[SevenNet-0 (machine-learned potential)] Ba3GeSn2O9 [No. 164], lattice fixed to that of Ba3PbSn2O9 (remark: without LO-TO splitting): highest phonon wavenumber at q = 0 (without LO–TO splitting) = 595 1/cm